Calculated properties

Calculations on an O vacancy near the interface of the (001) face of monoclinic HfO<sub>2</sub> on amorphous SiO<sub>2</sub> (2.5 Å into the monoclinic HfO2 from interface 1, total charge +1, reaction: H in the O vacancy → the vacancy + H on a nearby anion) with HISS (remark: one path at one site in one model; not checked against measurements) yield a ΔE‡ (forward) of 3.26 eV, an activation energy of the reverse reaction of 0.98 eV and a ΔE = E<sub>final</sub> − E<sub>initial</sub> of 2.28 eV. Calculations on iron incorporated on the hafnium sublattice (Fe<sub>Hf</sub>) in monoclinic hafnium oxide (charge +1, spin 5/2, about C1 symmetry, nucleus: O with 1 Fe at 1.80 Å and 2 Hf at 2.15 to 2.19 Å, 1.8 Å from the atom with the most spin) with DD-PBE0 on HSE06 geometries yield an isotropic hyperfine interaction with the oxygen-17 nucleus of -6.26 MHz, a ¹⁷O dipolar hyperfine coupling T (A∥ = a<sub>iso</sub> + 2T) of -4.26 MHz, a ¹⁷O NQCC of -5.10 MHz and a site spin magnetisation (Voronoi-cell integration) of 0.137 electrons.